- (0001) face of ruthenium with 25% of its hcp hollows filled by oxygen in a 2×2 superstructure, C atom (bonded to 3 H and Pt, and to Ru of the surface) of intact adsorbed Pt(MeCp)Me3, θ = 0.99 nm⁻²: RPBE ΔSCF on r2SCAN+rVV10 geometries (remark: not checked against measurements; partly dissociated, with a bond stretched by over 18%) core-level C 1s binding-energy shift (relative to C bonded to 3 H and Pt in gaseous Pt(MeCp)Me3, after adding the adsorbate-free surface's work function) -0.93 eV
- H2* → 2 H* on Si-terminated CoSi2(111) with 9.9 Cl atoms per nm² preadsorbed, slab area 1.12 × 10⁻¹⁴ cm² per cell: harmonic transition-state theory on RPBE//rev-vdW-DF2 (remark: the layer has a lower arrangement that the search missed; the barrier may be too high, as the path starts above the reactants' lowest state; the surface itself rearranges; counts from the reactant's rearranged layer; the top may be too high, as its layer is in a higher form than the reactant's; may include a further rebuilding of the surface; DFT didn't follow the whole path) log10 of the reaction probability per collision from the gas (300 °C, if the layer doesn't block it) -19.5